Computed values

| crystal | symmetry | system | method | result |
|---|---|---|---|---|
| CaCoMnGe<sub>2</sub> | I-4m2 | ε<sub>biax</sub> = +1.5% in the (001) plane | r²SCAN | N(E) within ~0.2 eV of E<sub>F</sub> 0.687 states/eV per atom; spin polarisation of the electronic states near the Fermi level -27.74 %; highest spin magnetic moment among all atomic sites 3.636 μ_B; elastic strain energy 8.373 meV/atom; average of the two in-plane principal stresses (tension taken as positive) 3.015 GPa |
| ScCo<sub>2</sub>BSi | I4mm | - | SevenNet-l3i5 (machine-learned potential) | ΔH<sub>f</sub> -0.73 eV/atom |
| MgAlBF<sub>8</sub> | Cm | - | rVV10 | computed energy gap 6.98 eV |
| In<sub>3</sub>S<sub>2</sub> | R-3m | keeping the Sc<sub>3</sub>S<sub>2</sub> lattice | r²SCAN | N(E) within ~0.2 eV of E<sub>F</sub> 0.294 states/eV per atom |
| Ti<sub>3</sub>S<sub>3</sub>Se<sub>2</sub>Te | R3 | - | r2SCAN+D3(BJ) | ΔH<sub>f</sub> -1.37 eV/atom |
| Mg<sub>2</sub>Cd<sub>2</sub>Sn<sub>2</sub>Se<sub>5</sub>S | Cm | - | HSE | ΔH<sub>mix</sub> relative to MgCdSnS<sub>3</sub> (P3m1) and MgCdSnSe<sub>3</sub> (P3m1) 2.413 meV/atom |
| Ba2ZrPdO6 | Fm-3m | - | MACE-MPA-0+D3(BJ) (machine-learned potential) | G<sub>VRH</sub> 71.87 GPa; Young's modulus (Voigt–Reuss–Hill average) 184.3 GPa; elastic constant C<sub>11</sub> 255.1 GPa; elastic constant C<sub>12</sub> 84.14 GPa; elastic constant C<sub>44</sub> 64.01 GPa; ν (Hill average) 0.282 |
| TaWMo<sub>2</sub>As<sub>4</sub> | Amm2 | - | GGA-PBEsol | softest optical mode frequency at q = 0 (negative if unstable) 79.94 cm-1; λ<sub>ep</sub> 0.268; electronic mean free path ℓ at 300 K 8.361 nm |